First-principles data

| compound | space group | theory | result | experiment |
|---|---|---|---|---|
| magnesium metaniobate (MgNb2O6) | C2/m, No. 12 | r²SCAN | ρ 4.556 g/cm3; average distance from each atom to its closest neighbor 1.872 Å; unit-cell edge length a 9.841 Å; lattice constant b 3.745 Å; c lattice constant 6.686 Å; conventional unit cell angle β 115.1 ° | MgNb2O6 (columbite, Pbcn): density 5.04 g/cm³ |
| BeMg4Se3Te2 | Imm2, No. 44 | r²SCAN | ρ 3.681 g/cm3; average distance from each atom to its closest neighbor 2.565 Å; unit-cell edge length a 4.193 Å; lattice constant b 4.228 Å; c lattice constant 30.45 Å; avg. NN distance at the Mg site (4 neighbors) 2.643 Å | - |